DFT results

NiSi(010) (clean surface, Pnma indexing, b = shortest axis), Pt atom (in C2H6Pt; bonded to 2 C, and to 2 Si and 2 Ni of the surface) of reacted Pt(MeCp)Me3 (split into C2H6Pt (on Ni and Si), C6H7 (on Ni and Si) and CH3 (on Si)), adsorption density 0.89 nm⁻²
functional: r2SCAN+rVV10
remark: the thin slab distorts; the surface is metastable, as it has a lower form; other products may be lower
smallest bonded Pt–C distance: 2.10 Å
largest bond length d(Pt–C): 2.19 Å
length of the shortest bond from platinum to surface silicon: 2.30 Å
longest Pt–Si(surf) bond length: 2.37 Å
length of the shortest bond from platinum to surface nickel: 2.58 Å
longest Pt–Ni(surf) bond length: 2.77 Å